First-principles data

## Hf2AlN MAX phase
r2SCAN results
volume per atom: 15.6 Å^3/atom

## Ca2LaTaO6 [R-3], -1.6% biaxial strain in the (0001) plane
MACE-MPA-0 (machine-learned potential) results
volume per atom: 14.5 Å^3/atom

## In2Al2NAs3 [P-4m2]
BEEF-vdW results
volume per atom: 23.1 Å^3/atom

## Mg2ZrCu [No. 123]
EAM (force field) results
volume per atom: 19.2 Å^3/atom